DFT results

Formula & Case & Functional & Remark & Excess energy of Ru on a substitutional site over the most favorable Ru configuration there [eV] & E(Ru_Mo + V_Mo pair) − E(most stable Ru state there) [eV] & Energy of the Ru interstitial/interstitialcy relative to the lowest-energy Ru configuration there [eV] \\
\hline
intergranular diffusion of Ru along the Σ9 (114)[1-10] symmetric tilt boundary in bcc Mo & - & r2SCAN meta-GGA & this method missed its lab check & 0.00 & 1.61 & 0.99 \\
Ru diffusion along the coincidence interface of Mo(110) with Ti-terminated TiN(111) & 14:13 lattice match, 0.8° rotation, strains of 0.2% and -2.7% in TiN & DFT (PBEsol) & the same calculation in r2SCAN missed its lab check; an idealized interface & 0.00 & 2.58 & 3.86 \\